Computed values

Task: estimate the PET-MAD-S 1.6 (machine-learned potential) result for rocksaline MgMoN2.
Answer: mean lattice thermal conductivity at 300 K 47.63 W/(m K), lattice thermal conductivity across the c axis at 300 K 57.83 W/(m K), lattice thermal conductivity along the c axis at 300 K 27.22 W/(m K) and mean lattice thermal conductivity at 300 K with a single isotope of each element 59.51 W/(m K)

Q: What does PET-MAD-S 1.6+D3(BJ) (machine-learned potential) give for tetragonal In2GaP2As in I-4m2 (ε_biax = -1.5% in the (001) plane)?
A: The mean lattice thermal conductivity at 300 K is 21.76 W/(m K), the lattice thermal conductivity across the c axis at 300 K is 24.90 W/(m K) and the mean lattice thermal conductivity at 300 K with a single isotope of each element is 21.97 W/(m K).